a free-standing (111) film of 5 cation layers cut from monoclinic (P21/c) Hf0.5Zr0.5O2, Hf and Zr in alternate planes, with 3 NH3 taken up on each face per 49 Å² cell; one-shot HSE06 on r2SCAN+rVV10 orbitals and geometries (remark: this method missed its lab check; sensitive to the arrangement of H; the k-mesh can miss a band edge); ionisation energy (from the bulk band edge, mean of both faces): 5.23 eV
bare Si(001) slab with the (2×1) reconstruction, band of the Si-C stretch of CH3 bonded to Si (mixed with the wag of SiH2 bonded to C and Ge; one mode per cell) at the reacting site after the step SiH3CH3(g) → SiH2CH3* + H* (at neighbouring atoms of two dimers in one row (bare Ge and bare Ge)), cell area 2.4 nm²; r2SCAN+rVV10 (remark: not checked against measurements; the product may have lower forms); infrared intensity (per cell, field normal to the surface): 5.7 km/mol
aqueous [Co(C6H5N3)(OH)(H2O)4]²⁺, octahedral, singlet, ligand bound by 1 ring N, protonated at ring N; ligand, in any protonation state: benzotriazole; ωB97M-V/SMD//B3LYP-D4 with no outer waters; intrinsic atomic orbital charge on Co: 1.45 e; intrinsic atomic orbital charge on the benzotriazole ligand: 0.31 e; mean intrinsic atomic orbital charge per water ligand: 0.19 e; intrinsic atomic orbital charge on the hydroxide ligand: -0.53 e; intrinsic atomic orbital charge on the most positive H: 0.450 e
adsorbed Al(CH₃)₂Cl → adsorbed Al(CH₃)₂ + adsorbed Cl on Al/Ni-terminated NiAl(110) bearing 1.2 iPr-amd ligands per nm², 1.64 nm² cell, iPr-amd: N,N'-diisopropylacetamidinate; optB88-vdW//rev-vdW-DF2 (remark: the same calculation in rev-vdW-DF2 missed its lab check on clean surfaces' barriers); activation barrier from the adsorbed reactant: 0.45 eV; energy of the transition state relative to the gas-phase reactant: -0.50 eV
wurtzite gallium nitride (space group P6₃mc), Ca-for-Ga substitution complexed with a P-for-N substitution, μ_tot(q = +1) = 0 μB, μ_tot(q = 0) = 1 μB, q = +1 in a metastable atomic configuration; DD-r2SCAN (remark: it has rearranged away from the named sites); transition level above valence band (+1/0): 0.80 eV; transition level below conduction band (+1/0): 2.89 eV
a-InGaZnO₄ at a low density of 5.24 g/cm³, Zn atom (neighbours O at 1.94, 1.98 and 2.16 Å; H at 1.60 Å; nearest metal Zn at 2.86 Å; 1.6 Å from the defect) at an O vacancy with one H 2.8 Å away (charge -1; as H on metal; the missing O was bonded to 2 Ga and 2 Zn; the metals nearest to the vacant site are Ga at 1.5 Å, Ga at 1.6 Å, Zn at 2.5 Å, Zn at 2.8 Å and Ga at 3.6 Å); LAK on r2SCAN geometries (remark: such values missed their lab check; a learned potential made the glass; metals trap two of the electrons, and in HSE06 such forms are almost never as stable as charge +1); quadrupole coupling C_Q of ⁶⁷Zn: 27.4 MHz; field-gradient asymmetry η: 0.72
monoclinic hafnium oxide (space group P2₁/c), Sc-for-Hf substitution complexed with a W-for-Hf substitution, charge -1, spin 1, about C1 symmetry, nucleus: Hf with 7 O at 2.04 to 2.25 Å, 3.42 Å from the atom with the most spin; r2SCAN on HSE06 geometries; net spin on the atom (in its Voronoi cell): 0.008 electrons
a-InGaZnO (In:Ga:Zn = 5:1:6), O atom (bonded to 3 In and 1 Zn; 3.53 Å from the defect) at an O vacancy with one H 2.7 Å away (charge -1; as H on metal; the missing O was bonded to 1 In, 1 Ga and 1 Zn; the metals nearest to the vacant site are Ga at 1.6 Å, Zn at 1.7 Å, In at 2.3 Å, Zn at 3.2 Å and Zn at 3.7 Å); LAK on r2SCAN geometries (remark: such values missed their lab check; a learned potential made the glass; it may ionize in a larger cell; metals trap two of the electrons, and in HSE06 such forms are almost never as stable as charge +1); quadrupole coupling C_Q of ¹⁷O: 2.93 MHz
amorphous InGaO_x (In/Ga = 1/1), O atom (bonded to 3 In and 1 Ga; 2.53 Å from the defect) at an O vacancy (charge +2; the missing O was bonded to 3 In and 1 Ga; nearest metals In at 2.0 Å, In at 2.1 Å, Ga at 2.3 Å, In at 2.5 Å and Ga at 3.3 Å); r2SCAN (remark: not checked against measurements; a learned potential made the glass; without the cell's charged background, about 0.2 eV higher per unit of positive charge; with the core hole its sign may differ); initial-state O 1s binding-energy shift (relative to its element's mean in the defect-free film): -0.09 eV; initial-state O 1s binding-energy shift (relative to the same atom without the defect): 0.36 eV
a-InGaZnO (In:Ga:Zn = 3:2:1), O atom (bonded to 2 In and 1 Ga at 1.80 to 2.16 Å), sample 6, generated by quenching, no defect introduced; r2SCAN (remark: such values missed their lab check; a learned potential made the glass); quadrupole coupling C_Q of ¹⁷O: 5.13 MHz; field-gradient asymmetry η: 0.42
CH₃OH* dissociation into CH₃* and OH* on Rh(111) with 3.0 preadsorbed CH₂CHCH₂ per nm², surface cell area 1.01 nm²; optB88-vdW//rev-vdW-DF2 (remark: not checked against measurements); reaction energy (each species adsorbed separately): -0.13 eV
wurtzite BeO (space group P63mc), B on Be's site next to interstitial H, charge -2, atom: Be with 3 O at 1.56 to 1.71 Å, 1 B at 1.85 Å and 1 Be at 2.09 Å, 1.9 Å from the defect; PBEsol ΔSCF on r2SCAN geometries (remark: such values missed their lab check, which had only other elements); core-level Be 1s binding-energy shift (relative to the perfect crystal): -3.16 eV